* carbon substituting for oxygen together with added hydrogen near the amorphous HfO2/amorphous InGaZnO4 interface, 0.9 Å deep in a-InGaZnO4, measured from interface 1: HSE06 (remark: one site in one model; one charge is only metastable; the glass itself may hold the carrier; includes a wider rearrangement of the stack; this method missed its lab check) thermodynamic transition level ε(+2/+1) relative to the valence band maximum of amorphous InGaZnO4 2.78 eV, thermodynamic transition level ε(0/-1) relative to the valence band maximum of amorphous InGaZnO4 2.69 eV
* O_i at the a-SiO2/a-InGaZnO4 interface (model no. 2), in amorphous InGaZnO4, 4.0 Å from interface 2, coordinated by 2 In and 1 Zn in charge state +1 and by 2 In and 1 Zn in charge state -2: HSE06 (remark: one site in one model; the glass itself may hold the carrier; the defect moves or rebonds away from this site; not converged with the cell's size; this method missed its lab check) thermodynamic transition level ε(0/-2) relative to the valence band maximum of amorphous InGaZnO4 1.87 eV, depth of the (0/-2) defect level below the conduction band edge of amorphous InGaZnO4 0.76 eV, thermodynamic transition level ε(0/-2) relative to the valence band maximum of amorphous SiO2 2.60 eV, depth of the (0/-2) defect level below the conduction band edge of amorphous SiO2 4.87 eV
* interstitial chlorine near the interface between amorphous Al2O3 and the underlying amorphous InGaZnO4, in amorphous InGaZnO4, 0.9 Å from interface 1, coordinated by 1 Ga and 1 Zn in charge state +1 and by 1 Ga and 1 Zn in charge state -1: HISS (remark: one site in one model; a metastable level in HSE06; the glass itself may hold the carrier; includes a wider rearrangement of the stack; the defect moves or rebonds away from this site; not converged with the cell's size; the same calculation in HSE06 missed its lab check) thermodynamic transition level ε(0/-1) relative to the valence band maximum of amorphous InGaZnO4 0.90 eV